Simulation summary

At the r²SCAN+D3(BJ) level, Pt1 S4 Zr1 in Cm (remark: without LO-TO splitting) shows a maximum zone-center phonon frequency (no LO-TO splitting) of 363 cm-1.
At the r²SCAN+D3(BJ)-ATM level, hexagonal CdS (under uniaxial strain of +2% in the [0001] direction) shows a ΔE vs. the undeformed cell of 2.020 meV/atom and a tension-positive uniaxial stress of 1.314 GPa.
According to PBEsol, Au5AgZn in P4/mmm has a near-Fermi-level density of states (DOS, window half-width ≈ 0.2 eV) of 0.263 states/eV per atom, a GH of 23.67 GPa, an aggregate Young's modulus Y (VRH) of 67.19 GPa, a single-crystal elastic constant C11 of 161.5 GPa, a single-crystal elastic constant C12 of 133.4 GPa and a single-crystal elastic constant C13 of 130.5 GPa.
According to PET-OMAD-S (machine-learned potential), ordered K3AuSe1.5S0.5 in R3 has a transverse wave speed cT in a polycrystalline solid of 1.398 km s⁻¹ and a Debye temperature from elastic wave velocities of 145.1 K.